compound; symmetry; functional; result
BaIr5B3; P-6m2; r2SCAN; "D_calc 13.94 g/cm³; energy relative to the most stable decomposition products 100 meV/atom; atomisation energy per atom 6.56 eV per atom; DOS at the Fermi level 0.46 per eV per atom"
TmScS3; R3c; r2SCAN; "D_calc 4.56 g/cm³; energy relative to the most stable decomposition products 36 meV/atom"
SrAg2SnO4; No. 139; r2SCAN; "D_calc 7.06 g/cm³; energy relative to the most stable decomposition products 342 meV/atom; atomisation energy per atom 4.03 eV per atom; DOS at the Fermi level 0.16 per eV per atom"
YVI5; Cmcm; r2SCAN+U+rVV10; "D_calc 4.63 g/cm³; energy relative to the most stable decomposition products 120 meV/atom"